## 4H-SiC [P63mc], Ag on Si's site, on the 2b site with 4 C neighbours at a mean 1.89 Å
r2SCAN results
remark: this charge state isn't settled
Bader charge of the Ag atom (defect charge +2): 0.52 e
Bader charge of the Ag atom (defect charge +1): 0.48 e